Calculated properties

PET-OMat-S+D3(BJ) (machine-learned potential) run on isokite (CaFMgO4P), neutral V_{P} defect, pure-element reservoirs, 48-atom supercell finished: formation energy = 12.8 eV
DFT-r2SCAN run on Zr2Nb2C3 (space group R-3m), neutral Nb-on-Zr antisite, 28-atom cell, from the pure elements finished: formation energy = 0.3 eV
DFT-HSE06 run on ordered ZnS0.125Se0.875 (space group R3m, No. 160), neutral V_{Se} defect (site 5 of 7), pure-element reservoirs, 48-atom supercell finished: formation energy = 3.9 eV
DFT-PBEsol run on AgPd2Y5 (space group Fmmm, No. 69), neutral V_{Ag} defect, pure-element reservoirs, 32-atom supercell finished: formation energy = 1.7 eV
TM run on S6Se2VW3 (space group Imm2, No. 44), neutral Se_{W} defect (next to 6 S), pure-element reservoirs, 24-atom supercell (remark: doubtful: it includes the strain energy of another functional's geometry) finished: formation energy = 4.7 eV
PET-OMat-S (machine-learned potential) run on FePdNi6 (space group P-6m2), neutral Ni vacancy (site 2 of 2), 24-atom cell, from the pure elements finished: formation energy = 1.4 eV
DFT-r2SCAN run on ordered NbW0.5Mo0.5 (space group F-43m, No. 216), neutral Nb_{Mo} defect, pure-element reservoirs, 32-atom supercell finished: formation energy = 0.2 eV
DFT-HSE06 run on PbPdTh (space group F-43m, No. 216), neutral V_{Pd} defect, pure-element reservoirs, 24-atom supercell (remark: doubtful: it includes the strain energy of another functional's geometry) finished: formation energy = 2.4 eV
DFT-r2SCAN run on Cd4Zn4S7Te (space group Pm), neutral Zn vacancy (site 2 of 4), 32-atom cell, from the pure elements finished: formation energy = 3.4 eV
DFT-HSE06 run on Pd9Y2Zr (space group P4/mmm, No. 123), neutral Y_{i} defect, pure-element reservoirs, 24-atom supercell (remark: doubtful: it includes the strain energy of another functional's geometry) finished: formation energy = 7.4 eV
DFT (LDA) run on InSn3Ti12 (space group Pmmm, No. 47), neutral V_{Ti} defect (site 4 of 5), pure-element reservoirs, 32-atom supercell (remark: doubtful: it includes the strain energy of another functional's geometry) finished: formation energy = 2.1 eV
DFT-r2SCAN run on ordered Hg0.875Zn0.125Te (space group Amm2, No. 38), neutral Te_{i} defect, pure-element reservoirs, 32-atom supercell (remark: doubtful: the cell, or its vacuum, may be too small for this result) finished: formation energy = 1.3 eV
SevenNet-0 (machine-learned potential) run on Ir7Ga (space group Fm-3m), neutral Ir-on-Ga antisite, 32-atom cell, Ga-rich finished: formation energy = 0.9 eV
DFT-HSE06 run on ordered In0.125Ga0.375Al0.5P (space group R3m, No. 160), neutral Ga_{Al} defect (site 2 of 4), pure-element reservoirs, 48-atom supercell (remark: doubtful: it includes the strain energy of another functional's geometry) finished: formation energy = 0.4 eV
TM run on Hf6Zr2Mn (space group P-62m), neutral Hf vacancy (14-fold site), 27-atom cell, from the pure elements (remark: doubtful: it includes the strain energy of another functional's geometry) finished: formation energy = 3.0 eV
DFT-HSE06 run on MoTa3 (space group P-1, No. 2), neutral V_{Mo} defect, 32-atom supercell, Ta-rich conditions (remark: doubtful: it includes the strain energy of another functional's geometry) finished: formation energy = 3.7 eV
DFT-HSE06 run on C2Hf2N3Zr3 (space group Cm, No. 8), neutral V_{N} defect (site 2 of 3), pure-element reservoirs, 30-atom supercell (remark: doubtful: it includes the strain energy of another functional's geometry) finished: formation energy = 3.4 eV
PET-OMat-S (machine-learned potential) run on Hf2TaS5Te (space group P3m1), neutral Hf-on-Ta antisite, 36-atom cell, from the pure elements (remark: doubtful: it includes the strain energy of another functional's geometry) finished: formation energy = -1.8 eV
DFT-r2SCAN run on AtCoO6Ra (space group P312, No. 149), neutral V_{O} defect, pure-element reservoirs, 27-atom supercell finished: formation energy = 1.4 eV
DFT (LDA) run on CdGaInO4 (space group Cm, No. 8), neutral V_{Cd} defect, pure-element reservoirs, 28-atom supercell (remark: doubtful: it includes the strain energy of another functional's geometry) finished: formation energy = 5.1 eV
MACE-MPA-0 (machine-learned potential) run on GaMg14Mn (space group P-6m2, No. 187), neutral Mn_{Mg} defect (next to 12 Mg), pure-element reservoirs, 48-atom supercell finished: formation energy = 0.5 eV
r2SCAN+SOC run on La2NiS (space group Cmcm), neutral S interstitial, 32-atom cell, from the pure elements finished: formation energy = -3.3 eV
PET-OMat-S (machine-learned potential) run on TiAlN (space group I-4m2), neutral Ti vacancy, 30-atom cell, from the pure elements finished: formation energy = 2.0 eV
WC run on ordered In0.5Ga0.25Al0.25Sb (space group P-4m2, No. 115), neutral Ga_{In} defect, pure-element reservoirs, 32-atom supercell (remark: doubtful: it includes the strain energy of another functional's geometry) finished: formation energy = -0.1 eV
PET-OMat-S (machine-learned potential) run on Ga5NAs4 (space group Imm2), neutral As-on-Ga antisite (next to 4 As), 30-atom cell, from the pure elements finished: formation energy = 1.7 eV
DFT-HSE06 run on CaPdRhGe2 (space group I-4m2), neutral Rh vacancy, 25-atom cell, from the pure elements (remark: doubtful: it includes the strain energy of another functional's geometry) finished: formation energy = 1.8 eV
SOGGA run on SSe6Zn7 (space group Imm2, No. 44), neutral V_{Se} defect (site 3 of 3), pure-element reservoirs, 28-atom supercell finished: formation energy = 3.4 eV
r2SCAN-L run on Mg3Pd4Sb (space group R-3m), neutral Mg vacancy (14-fold site), 32-atom cell, from the pure elements (remark: doubtful: it includes the strain energy of another functional's geometry) finished: formation energy = 1.8 eV
r2SCAN+rVV10 run on PtSSe3Ta (space group P3m1, No. 156), neutral Se_{S} defect, pure-element reservoirs, 24-atom supercell finished: formation energy = 0.4 eV
DFT-PBEsol run on Ca3Lu4O9 (space group R3), neutral Lu interstitial, 32-atom cell, from the pure elements (remark: doubtful) finished: formation energy = 1.8 eV
BEEF-vdW run on B4CuLi6O10 (space group P1, No. 1), neutral V_{O} defect (site 4 of 10), pure-element reservoirs, 42-atom supercell (remark: doubtful: it includes the strain energy of another functional's geometry) finished: formation energy = 4.6 eV
DFT-HSE06 run on Mo9NiSi6 (space group C2), neutral Ni-on-Mo antisite (6-fold site), 32-atom cell, from the pure elements (remark: doubtful: it includes the strain energy of another functional's geometry) finished: formation energy = -0.8 eV